First-principles data

When monoclinic RhSnS4 (C2/m, No. 12) is calculated with r²SCAN+rVV10, the states at the Fermi level per eV per atom of its element (Rh 4d) is 0.95, the states at the Fermi level per eV per atom of its element (Sn 5s) is 0.013, the states at the Fermi level per eV per atom of its element (Sn 5p) is 0.044 and the states at the Fermi level per eV per atom of its element (S 3p) is 0.71.